Computed values

r²SCAN gives orthorhombic Mn3PtZn [P2_12_12_1] an atomic volume of 15 Å3/atom. an optimally tuned hybrid with spin-orbit coupling predicts that RbGaSnTe4 [I222] has a calculated Eg of 1.4 eV. r²SCAN predicts that orthorhombic LaI3 [Fddd] has an atomic volume of 53 Å3/atom. r2SCAN+rVV10 gives MgP4 [C2/c] a calculated lowest direct bandgap of 1.29 eV. GGA-PBE gives suredaite (PbSnS3) a net spin moment of 0.0 μB/atom. GGA-PBE predicts that tetragonal BaMn2As2 [I4/mmm] has an atomic volume of 22 Å3/atom. r²SCAN gives monoclinic Na3Si5B3O16 [P2_1] a calculated lowest direct bandgap of 6.07 eV. r²SCAN gives Rb2Te5 [C2/m] a theoretical density of 4.74 g cm⁻³, a decomposition energy (negative if stable) of -20 meV per atom and a cohesive energy of 2.48 eV atom⁻¹. r²SCAN predicts that cubic PaRh3B [Pm-3m] has a calculated Eg of 0.0 eV. r²SCAN predicts that tetragonal Nb2FeSi2 [P4/mbm] has a formation energy per atom of -0.5 eV atom⁻¹. HSE predicts that trigonal CaMg2Bi2 [P-3m1] has a calculated lowest direct bandgap of 1.06 eV. r²SCAN predicts that tetragonal KIrO4 [I4_1/a] has an atomic volume of 17 Å3/atom. HSE predicts that tetragonal CsCoO2 [I-42d] has a formation energy per atom of -1.4 eV atom⁻¹. PET-MAD predicts that a monoclinic NiSeS(001) slab [P2/m] has a transition-state energy for H2O dissociation (MLIP energies and geometries) of 1.50 eV, an adsorption energy of intact H2O from a machine-learned potential, with geometries optimized by the same potential of -0.33 eV and a H2O dissociation final-state energy EFS (adjacent fragments, ML potential energies and geometries) of 1.35 eV. r2SCAN+rVV10 predicts that krausite (KFe(SO4)2·H2O) has a maximum atomic magnetic moment μ_max of 3.95 μ_B, a saturation magnetic polarisation Js of 0.00 T and an E(lowest non-FM order) − E(FM) of -13 meV per magnetic atom. GGA-PBE predicts that orthorhombic Sr2CuF6 [Cmce] has a theoretical density of 4.19 g cm⁻³, a decomposition energy (negative if stable) of 0 meV per atom and a cohesive energy of 4.66 eV atom⁻¹. As measured, Sr2CuF6 (P-4b2) has a density of 4.36 g/cm³ (X-ray density, X-ray powder diffraction).